compound  symmetry  system  theory  remark  workfunction [eV]
(001)-oriented MoTaB surface  Cmcm, #63  thickness t = 6.3 Å  rev-vdW-DF2  -  4.18
SrPd2Sb2  P4/nmm  (100) surface, 9.3 Å film  PBEsol  -  3.99
CsMo3Te3  -  (10-10) film, about 9 Å thick, with Na for the outermost Cs  HISS  doubtful: the k-mesh, or the interpolation on it, may be too coarse  4.18
(110)-oriented SnAuPd4 surface  C2/m, #12  thickness t = 3.6 Å  r2SCAN+D3(BJ)+SOC  -  4.59
Sr4SnP  P4/mmm  (101) surface, 4.4 Å film  PBEsol  -  2.16
HfTiVSe6  -  sheet  r2SCAN  -  5.83
IrNb  -  thin (101)-oriented layer, thickness ≈ 9 Å, Ta substituted for the outermost Nb  MGGAC  -  4.84
(101)-oriented InPd4Y5 surface  P4/mmm, #123  thickness t = 10.3 Å  rev-vdW-DF2  doubtful: the cells may differ in a second way, such as a distortion that only some of them made, so their differences needn't come from the stated change  3.82